DFT results

Ti2Nb2MoNi [P4mm] (under biaxial strain of +3% in the (110) plane, other dimensions fixed) was studied in r2SCAN, where its mean distance to the closest neighbouring atom equals 2.713 Å, its minimum distance from Nb to its nearest neighbors equals 2.707 Å and its distance from Nb to its farthest first-shell neighbor equals 3.483 Å.

Ag2CuGeSe4 [I-4] was studied in SevenNet-l3i5 (machine-learned potential), where its K_0 equals 50 GPa.